DFT results

Within rev-vdW-DF2, the reaction HBr* → Br* + H* on Si-terminated C54-TiSi2(111) precovered with 8.8 Br per nm² (in-plane cell area 1.36 nm²) (remark: the layer has a lower arrangement that the search missed; the surface itself rearranges; the layer rearranges into a higher form than its reference, and a lower one may exist; the search may have missed a lower arrangement of the layer; may include a further rebuilding of the surface; the layer is metastable) is found to have a length of the breaking Br-H bond in the transition state of 1.80 angstrom, a magnitude of the TS imaginary frequency with the slab atoms held fixed of 800 cm⁻¹, a net QTAIM charge on the adsorbate in the transition state of -0.51 e and a ZPE correction to Ea,fwd of -0.08 eV.
the Σ7 (111) twist grain boundary in fcc Ir was studied in PBEsol (remark: not checked against measurements), where its interfacial work of separation equals 4.46 J/m2.
One H2 molecule in amorphous SiO2 (at one cell's lowest site, centred 3.12 Å from the nearest atom of the undisturbed glass, closest contact H to O 2.80 Å, at rest) was studied in r²SCAN+rVV10 (remark: a learned potential made the glass), where its net Bader charge on the molecule equals 0.00 e, its molecular bond length d equals 0.746 angstrom, its max. atomic displ. (host atoms) equals 0.01 angstrom and its E_strain (glass) equals 0.00 eV.
Within r2SCAN, an O atom (bonded to 2 Ga and 1 Zn; to 2 Ga and 2 Zn without the defect; 2.54 Å from the defect) at interstitial H (charge -1; as H on metal; nearest metals Ga at 1.6 Å, Ga at 2.4 Å, Zn at 2.4 Å, Ga at 2.8 Å and Zn at 2.9 Å) in amorphous In-Ga-Zn oxide (In:Ga:Zn = 1:3:2) (remark: such values missed their lab check; a learned potential made the glass; usually not the lowest form at this charge; includes a lasting rearrangement of the glass) is found to have an electric quadrupole coupling constant C_Q of the O-17 nucleus of 5.39 MHz and an electric-field-gradient (EFG) asymmetry η of 0.59.
Within r2SCAN, an O atom (bonded to 3 In and 1 Zn; 2.79 Å from the defect) at an O vacancy holding two H (charge 0; as two H on metals; the missing O was bonded to 3 In; nearest metals In at 2.0 Å, In at 2.1 Å, In at 2.3 Å, In at 2.8 Å and In at 3.3 Å) in amorphous In-Zn-O with In:Zn = 5:1 (remark: not checked against measurements; a learned potential made the glass; with the core hole its sign may differ) is found to have an initial-state contribution to the O 1s binding energy shift from the average over O atoms in the defect-free film of 0.16 eV and a change in the atom's initial-state O 1s binding energy on introducing the defect of -0.03 eV.
Within r²SCAN+rVV10, a free-standing (001) film of 6 cation layers cut from polar orthorhombic (Pca21) HfO2 (polar axis c, with 2 H2O taken up on each face per 26 Å² cell, faces named by its polarization as cut) (remark: not checked against measurements; the film left that phase as it relaxed, and what it became depends on the search) is found to have an effective coordination number in cation layer 1, counted from the positively polarized surface of 6.8, an effective coordination number in cation layer 2, counted from the positively polarized surface of 6.8, an effective coordination number in cation layer 3, counted from the positively polarized surface of 6.8, an effective coordination number in cation layer 4, counted from the positively polarized surface of 6.8, an effective coordination number in cation layer 5, counted from the positively polarized surface of 6.8 and an effective coordination number in cation layer 6, counted from the positively polarized surface of 6.8.
O-site vacancy in 1:1 In:Zn amorphous oxide (cation atomic ratio) (average of 3 sites, O surrounded by 2 In + 2 Zn) was studied in HSE06 (remark: a learned potential made the glass; not checked against measurements; the RPA puts such levels lower in energy; leaves out sites that trap nothing; some of its traps are shallow in r2SCAN, and may ionise in a larger cell), where its thermodynamic +2/0 transition level measured down from the CBM, both charges on a single site equals -0.32 eV.
Within r2SCAN, a Zn atom (bonded to 4 O; 3.68 Å from the defect) at an O vacancy holding one H (charge +1; as H on metal; the missing O was bonded to 1 Ga and 2 Zn; nearest metals Zn at 1.9 Å, Ga at 1.9 Å, Zn at 2.3 Å, Zn at 3.5 Å and In at 3.6 Å) in amorphous indium gallium zinc oxide with an atomic ratio of In:Ga:Zn = 1:1:4 (remark: such values missed their lab check; a learned potential made the glass) is found to have a QCC C_Q for Zn-67 of -10.7 MHz and an electric-field-gradient (EFG) asymmetry η of 0.87.
Within r2SCAN, Mo (molybdenum) [Im-3m, No. 229] (isotropic in-plane tensile strain, (111) orientation, out-of-plane lattice spacing optimized) (remark: past the first instability in r2SCAN) is found to have a strain along the plane normal under 6% biaxial strain of -4.6 %, a strain along the plane normal under 8% biaxial strain of -5.6 %, a strain along the plane normal under 10% biaxial strain of -6.6 %, a strain along the plane normal under 12% biaxial strain of -7.6 %, a strain along the plane normal under 14% biaxial strain of -8.4 % and a strain along the plane normal under 16% biaxial strain of -9.3 %.
Within HSE06-D3(BJ)//r²SCAN+rVV10, the reaction Ga(CH3)3(g) → Ga(CH3)2* + CH3* (dissociative adsorption; Ga(CH3)2 goes to the P atom and CH3 to the Ga atom) at the two atoms of one dimer (bare Ga and bare P) on clean GaP(001)-2×4 with mixed dimers (2.36 nm² cell) (remark: not checked against measurements) is found to have a ΔE_ads before reaction (negative if bound) of -0.98 eV and a reaction energy relative to the separated reactants of -1.50 eV.
Within B3LYP-D4/C-PCM, the first transition state in the aqueous cleavage of the Si-Si bond of Si(SiH3)2(OH)-SiH3 (a cluster model of silicon) by HF2⁻ (4 further explicit waters, etchant at 1 mol/L, associative path; at this point: Si-F forms and 2 H transfers) is found to have a silicon–silicon separation along the bond to the leaving group of 2.345 angstrom, an absolute value of the imaginary frequency of 121 cm⁻¹, a silicon–fluorine separation along the forming bond of 2.179 angstrom and a forming bond–leaving group bond angle of 78 °.
Pt in place of one Ti atom 4.5 Å below the Ti(0001) surface was studied in BEEF-vdW on rescaled rev-vdW-DF2 geometries (remark: the same calculation in rev-vdW-DF2 missed its lab check on pure metals; magnetic, but relaxed without spin), where its reaction energy ΔE for host + Pt(s) → Pt-substituted host + Ti(s) equals -1.68 eV.
an isolated slab with 8 metal-atom layers built from bulk ferroelectric Pca21 Hf0.5Zr0.5O2 in the (111) orientation (polar axis [001], Hf planes alternating with Zr planes, adsorbed F⁻ (positive face) and F on O sites (negative face), each at a coverage of 1 per 45 Å²) was studied in r²SCAN+rVV10 (remark: not checked against measurements), where its interlayer relaxation between cation layers 7 and 8 relative to the bulk (numbered from the positive polar surface) equals -0.4 %.
Within r²SCAN+rVV10//rev-vdW-DF2, MoO2(NH3)* decomposition to MoO2(NH2)* + H* over Mo/N-terminated β-Mo2N(001) (remark: this method puts whole depositions too far uphill) is found to have a reaction energy for separately adsorbed reactants and products of -0.30 eV.
The etch step (*Si)(*SiH)SiF2 + HF(g) → (*Si)SiF3 + *SiH2 (HF breaking the Si-Si chain bond; once the site has reacted with 1 HF) on hydrogen-terminated silicon (110) with one Si-H bond per top-layer atom (simulation cell of 1.25 nm²) was studied in HSE06-D3(BJ)//r²SCAN+rVV10 (remark: its k-points omit Γ, so the gap may be too wide), where its theoretical electronic band gap of the thin slab prior to the step, with surface states included equals 2.49 eV, its E_HOMO − E_vac of the slab before reaction equals -5.75 eV, its vacuum-referenced lowest unoccupied eigenvalue of the slab prior to the step equals -3.26 eV, its theoretical electronic gap of the thin slab model at the TS geometry, counting surface states equals 2.41 eV and its theoretical HOMO–LUMO gap of the thin slab with the reaction products adsorbed, including surface states equals 2.45 eV.
Within PBE0-D3(BJ)//ωB97X-D3(BJ), the gas-phase EI fragmentation pathway P(NH2)3 + e⁻ → [P(NH2)2]⁺ + NH2 + 2e⁻ (remark: not checked against measurements) is found to have a thermochemical onset at 0 K of 9.49 eV.